Calculated properties

[PET-OMat-S (machine-learned potential)] CoPd in No. 12, (100) surface, slab thickness = 4.4 Å: surface energy σ = 1.54 J/m^2
[DFT-PBEsol] GaAlNAs in No. 156, (11-20) surface, slab thickness = 5.3 Å: surface energy σ = 0.46 J/m^2
[DFT-PBE] CoPdSi2 in No. 11, (010) surface, slab thickness = 4.9 Å: surface energy σ = 1.67 J/m^2
[DFT-PBEsol] SrLa in No. 187, (11-20) surface, slab thickness = 7.7 Å: surface energy σ = 0.61 J/m^2
[PET-MAD-S 1.6 (machine-learned potential)] fcc Ru, (111) surface, slab thickness = 13.2 Å: surface energy σ = 2.32 J/m^2
[PET-OMat-S (machine-learned potential)] PVO4 in I-4, (100) surface, 10.5 Å film: surface energy σ = 0.62 J/m^2
[DFT-PBEsol] 2H-AlN, (10-10) surface, slab thickness = 8.1 Å (remark: doubtful: it includes the strain energy of another functional's geometry): surface energy σ = 2.28 J/m^2
[DFT-PBEsol] CrSi in No. 198, (001) surface, slab thickness = 9.1 Å (remark: doubtful): surface energy σ = 2.54 J/m^2